{"compound": "orthorhombic ReTcB4", "space_group": "Pmma", "system": "(111) surface", "method": "DFT (r2SCAN)", "surface energy [J m⁻²]": 3.6}